First-principles data

Zr$_2$Tl$_2$Pb$_5$C (P$\bar{3}$m1) by r2SCAN meta-GGA -> crystallographic density D$_x$ 10.70 g cm⁻³, E$_{compound}$ − E$_{competing}$ phases 90 meV atom⁻¹, E$_{coh}$ 3.96 eV/atom, density of states at the Fermi level 0.44 per eV per atom
PdSeS (P3m1) by r2SCAN+rVV10 -> crystallographic density D$_x$ 6.49 g cm⁻³, E$_{compound}$ − E$_{competing}$ phases 51 meV atom⁻¹, E$_{coh}$ 3.69 eV/atom, density of states at the Fermi level 0.35 per eV per atom
NaSi$_2$N$_3$ (Imm2) by HSE06 hybrid DFT -> calculated E$_{gap}$ 4.23 eV
RhIrAl$_2$ (P4/mmm) by r2SCAN meta-GGA -> net magnetization 0.00 μB per atom
TlSnS (P$\bar{3}$m1) by r2SCAN+rVV10 -> net magnetization 0.00 μB per atom
Rb$_2$InAlAs$_4$ (P4$_2$/m) by r2SCAN+rVV10 -> main component V$_{zz}$ of the arsenic EFG tensor 24.51 10²¹ V/m², η$_Q$(As) 0.37, ⁷⁵As NQR frequency 94.3 MHz, C$_Q$(⁷⁵As) 184.34 MHz
CsAgCl2 (Cmcm) by r2SCAN+rVV10 -> pressure derivative of the average refractive index (dn/dP) 23.55 10⁻³ per GPa, maximum stress-optic coefficient 32.48 per TPa, max. AOFM for longitudinal acoustic waves 32.6 10⁻¹⁵ s³/kg, maximum Brillouin figure of merit n⁷p²/(ρv) 410.5 10⁻⁹ m² s/kg
Al$_4$Si$_7$P$_5$ (P$\bar{4}$m2) by r2SCAN meta-GGA -> heat of formation -0.34 eV/atom